Calculated properties

r²SCAN+U run on barium nickel oxide Ba7Ni2O9 (space group No. 225) finished: ΔHf = -2.3 eV/atom
the Boltzmann equation for a metal (r²SCAN, scaled by Ziman's formula, with PBEsol's spin-orbit correction) run on K7Sr2Te3 (space group P-3m1), spin-orbit: if heavy finished: phonon contribution to the resistivity at 77 K from Ziman's formula with the r2SCAN functional and any spin-orbit coupling (SOC) correction = 3.29 μΩ·cm